First-principles data

Calculations on TlCuSnTe3 (P21/m) with SOGGA yield a heat of formation of -0.13 eV/atom.

With r²SCAN+rVV10, we obtain for Nb4Zn3 (P6/mmm) a DOS within ~0.2 eV of EF of 0.472 states/eV per atom.

Calculations on Lu2NBi (P4/nmm) (at 8 GPa) with r2SCAN yield a volumetric change of -7.948 %.

Calculations on Ta4N5 (I4/m) (-2% biaxial strain in the (100) plane) with r2SCAN yield a computed band gap of 0.00 eV.

With r2SCAN, we obtain for Cd3Hg2SSe4 (R3m) a heat of formation of -0.55 eV/atom.

Calculations on Sc5AgAu4 (P4/mmm) with LAK yield a computed band gap of 0.00 eV.

Calculations on Cu6AuSn (P-6m2) with SevenNet-l3i5 (machine-learned potential) (remark: without LO-TO splitting) yield a highest-frequency Γ mode without LO–TO splitting of 217 cm-1.

With PET-MAD-S 1.6 (machine-learned potential), we obtain for HfTiPd2Ni2Al2 (Pmn21) (+2% biaxial strain in the (001) plane) an E(ε) − E(0) of 2.854 meV per atom and an average in-plane stress (tensile positive) of 1.518 GPa.

With HSE06, we obtain for LuBiO4 (P21/c) (-1% uniaxial strain along [001]) a computed Eg (direct) of 2.446 eV.

With r2SCAN, we obtain for Mg3RuPd2InGa2 (Amm2) a DOS within ~0.2 eV of EF of 0.332 states/eV per atom, a Voigt–Reuss–Hill shear modulus of 38.76 GPa, a Young's modulus (Voigt–Reuss–Hill average) of 103.0 GPa, a Poisson's ratio from the Hill-averaged bulk and shear moduli of 0.328, a longitudinal acoustic velocity (polycrystalline average) of 4.656 km s⁻¹ and a polycrystalline shear wave velocity of 2.354 km s⁻¹.

With r²SCAN+rVV10, we obtain for Re2MoTe6 (C2/m) a cell length a of 17.48 angstrom, a b-axis lattice constant of 3.462 angstrom, a lattice constant c of 8.175 angstrom, a D_calc of 9.049 g/cc, a mean nearest-neighbour (NN) spacing of 2.658 angstrom and a lattice angle β of the conventional cell of 113.8 deg.

With r2SCAN, we obtain for NbPd2Au (R-3m) an elastic constant C13 of 115.6 GPa, an elastic constant C33 of 279.9 GPa, an elastic constant C44 of 46.12 GPa, a Poisson's ratio from the Hill-averaged bulk and shear moduli of 0.384, a longitudinal acoustic velocity (polycrystalline average) of 4.205 km s⁻¹ and a polycrystalline shear wave velocity of 1.827 km s⁻¹.